MoSeTe (#186)
functional: LDA
formation energy per atom: -0.24 eV/atom